First-principles data

Within a model fitted to full electron-phonon transport (PBEsol, on bands fitted to HSE06's, with spin-orbit coupling), c-zirconium(IV) nitride [I-43d] (carriers: electrons) is found to have a best power factor with electrons, as a mean over directions, by a model fitted to full matrix elements of 27 μW/(cm K²).